| Formula | Symmetry | Theory | Result |
|---|---|---|---|
| MgTiGe2O7 | C2, #5 | SevenNet-0 (machine-learned potential) | lowest optical phonon at the zone centre (negative if imaginary) -113.8 cm⁻¹ |
| InSbSe3 | P3m1, #156 | rVV10 | volume 27.7 Å³/atom |